Calculated properties

ωB97M-V/SMD//B3LYP-D4 predicts that the aqueous cleavage of the Si-O bond of Si(OH)3-OAl(OH)3⁻ (a cluster model of a silicate of Al) by HF (associative attack at 1 molar etchant, with 3 more water molecules included explicitly) (remark: this method missed its lab check; includes the metal's uptake of water; the metal may hold too few waters; forms with a further bridge, which can be much lower, were left out) has a relative free energy of the product complex (PC) at 25 °C, with the sum of the isolated reactants set to zero of 4.0 kJ mol⁻¹. LC-ωPBE-D3(BJ)/SMD//B3LYP-D4 predicts that the aqueous cleavage of the Ge-Ge bond of GeH3-GeH3 (a cluster model of germanium) by HF (extra explicit H2O: 3, etchant: 1 mol/L, pathway: direct, no adduct) (remark: this method missed its lab check; a structure keeps a stray imaginary mode) has a relative free energy of the product complex (PC) at 25 °C, with the sum of the isolated reactants set to zero of 29.7 kJ mol⁻¹. r2SCAN-D4/SMD//B3LYP-D4 predicts that the rupture of the Si–N bond of Si(NHSiH$_{3}$)$_{3}$-NH$_{2}$ (a molecular model of silicon nitride) by the OH⁻ anion together with the N(CH$_{3}$)$_{4}$⁺ cation in water (associative mechanism, 3 additional explicit waters, preformed etchant complex at 1 mol/L) (remark: this method missed its lab check) has a relative free energy of the product complex (PC) at 25 °C, with the sum of the isolated reactants set to zero of -60.7 kJ mol⁻¹. LC-ωPBE-D3(BJ)/SMD//B3LYP-D4 gives the aqueous cleavage of the Si-N bond of Si(NH2)3-NHBH2 (a cluster model of SiBN) by HF2⁻ (3 further explicit waters, etchant at 1 mol/L, associative path) (remark: this method missed its lab check) a relative free energy of the product complex (PC) at 25 °C, with the sum of the isolated reactants set to zero of -44.7 kJ mol⁻¹.